We ran r²SCAN on Mg4In3Ga2 (space group C2/m, No. 12) and found that its plasma frequency is 6.29 eV, its rms Fermi velocity is 10.4 ×10⁵ m/s, its resistivity times mean free path is 13.9 ×10⁻¹⁶ Ω m², its lowest plasma frequency is 4.45 eV, its highest plasma frequency is 7.23 eV and its resistivity times mean free path along best axis is 10.9 ×10⁻¹⁶ Ω m².